DFT results

HSE06 ΔSCF on r2SCAN geometries predicts that a Ga atom (neighbours O at 1.80, 1.83, 1.87 and 1.93 Å; nearest metal Ga at 3.05 Å; 2.4 Å from the defect) at interstitial H (charge +1; as a hydroxyl; nearest metals Ga at 2.4 Å, Zn at 2.6 Å, In at 2.7 Å, Ga at 2.8 Å and In at 2.9 Å) in a-InGaZnO (In:Ga:Zn = 2:2:1) (remark: not checked against measurements; a learned potential made the glass; without the cell's charged background, about 0.2 eV higher per unit of positive charge) has a ΔE_B(Ga 2p) with respect to the pristine-film Ga average of 0.33 eV. r2SCAN+rVV10 gives the 180° domain wall on (010) in polar orthorhombic (Pca21) HfO2 (with the tetragonal pattern reversed and the polar layers shifted by half a cell, at +1% biaxial strain across the polar axis) (remark: not checked against measurements) a domain wall formation energy per unit area of 429.8 mJ/m², a domain-wall migration barrier for a one-step shift of the whole wall, with O staying in its cation tetrahedron of 249.8 mJ/m², an intrinsic coercive field for rigid wall motion at 0 K, with O atoms staying within their cation tetrahedra of 14 MV/cm, a polarization change across the domain wall, O staying in its cation tetrahedron of 101.3 μC cm⁻² and an expansion across the domain wall of 5 pm. ωB97M-V/SMD//B3LYP-D4 with 12 explicit outer waters plus a DLPNO-CCSD(T) correction found without them gives the reaction of [Si(OH)4] with C7H6O3 in water to give [Si(C7H5O3)(OH)3] and H2O (ligand, in any protonation state: salicylate) (remark: not checked against measurements, and ωB97M-V/SMD's mean absolute error on binding constants is 1.8 log units) a decadic logarithm of K_eq at 25 °C of -2.9. optB88-vdW//r2SCAN+rVV10 predicts that the reaction O-H* + Hf(MeCp)2Me(OMe) → O-Hf(MeCp)2Me* + MeOH (Hf(MeCp)2Me(OMe) = methoxo(methyl)bis(methylcyclopentadienyl)hafnium) on a-Ta2O5 (4.7 OH/nm²) (1.27 nm² supercell) (remark: r2SCAN+rVV10 missed its lab check on barriers; one patch of a glass that a learned potential made; the adsorbed molecule has a nearly broken bond; the slab has a lower form) has an activation energy from the adsorbed state of 0.79 eV. r2SCAN+rVV10//rev-vdW-DF2 predicts that SiH3SiH2 adsorbed on Ni/Si-terminated NiSi(111) precovered with 1.9 acac per nm² (1.54 nm² cell, acac: acetylacetonate) (remark: the same calculation in rev-vdW-DF2 missed its lab check on clean surfaces; the clean surface's cell may differ in width) has a shift in adsorption energy vs. the clean surface (positive if weaker) of 0.20 eV. r2SCAN+rVV10 predicts that HfO2:Nd (Pca2₁, 6.25% cation-site substitution, 1.56% of O sites vacant for charge balance) (zero external stress, random alloy modelled by one Hf30Nd2O63 SQS) has a mean Z* of Nd of 4.15 e, a mean Z* of Hf of 5.18 e and a mean Z* of O of -2.60 e. DFT-HSE06 predicts that interstitial N in monoclinic ZrO2 (P21/c) (in its lowest form at each charge) (remark: not checked against measurements) has a defect level E(+1/-1) − E_v, hydrostatic strain with ΔV/V₀ = -1.5% of 2.581 eV, a defect level E(+1/-1) − E_v, hydrostatic strain with ΔV/V₀ = +1.5% of 2.537 eV, a (+1/-1) charge transition level above the VBM at -2% biaxial strain in the (001) plane of 2.580 eV, a (+1/-1) charge transition level above the VBM at +2% biaxial strain in the (001) plane of 2.531 eV, a thermodynamic transition level ε(+1/-1) relative to the valence band maximum, uniaxial stress along [100] giving -1% strain of 2.582 eV and a thermodynamic transition level ε(+1/-1) relative to the valence band maximum, uniaxial stress along [100] giving +1% strain of 2.519 eV. DFT-PBEsol predicts that the band of the O-H stretch of OH bonded to Hf and Si (one mode per cell) at the reacting site before the step Hf-O-H* + SiCl4 → Hf-O-SiCl3* + HCl (earlier: HfCl4 binds at O-H and loses Cl as HCl, then H2O replaces the grafted group's Cl with OH, releasing HCl (three times)) on α-cristobalite SiO2(101) surface with 4.9 single silanol groups per nm² (cell area 1.6 nm²) (remark: such values missed their lab check in r2SCAN+rVV10) has a band position (harmonic approximation) of 3541 1/cm.